DFT-r2SCAN run on GaNi8Y3 (R3m) finished: volume = 14.3 Å³ per atom
DFT-r2SCAN run on YMnRuSi2 (I-4m2) finished: volume = 16.3 Å³ per atom
r2SCAN+rVV10 run on Mn2Te3 (C2/m) finished: volume = 26.4 Å³ per atom
DFT-r2SCAN run on W2C (Pbcn) finished: volume = 12.4 Å³ per atom
DFT-r2SCAN run on Ag6InZn5 (Cmmm) finished: volume = 16.2 Å³ per atom
DFT-r2SCAN run on Ca2BiGaO6 (P21/c) finished: volume = 12.2 Å³ per atom
DFT-r2SCAN run on CuLaS3Sr (Cmcm) finished: volume = 23.8 Å³ per atom
r2SCAN+U run on CeF8Ni2 (C2/m) finished: volume = 10.5 Å³ per atom
r2SCAN+rVV10 run on FrPbSb (C2/m) finished: volume = 42.9 Å³ per atom
r2SCAN+U+rVV10 run on Mo3I8 (P21/c) finished: volume = 35.5 Å³ per atom
DFT-r2SCAN run on ZrTiNb (Pm) finished: volume = 19.5 Å³ per atom
r2SCAN+U+rVV10 run on Cl9Cs3Hg2Mn (R-3m) finished: volume = 29.4 Å³ per atom
DFT-r2SCAN run on CoMn2Ti3 (P4/mmm) finished: volume = 13.2 Å³ per atom
DFT-r2SCAN run on SiTiV (Pnma) finished: volume = 14.3 Å³ per atom
DFT-r2SCAN run on Ca2Sr (Pmmn) finished: volume = 47.6 Å³ per atom
DFT-r2SCAN run on La6Sn2C (Fm-3m) finished: volume = 30.0 Å³ per atom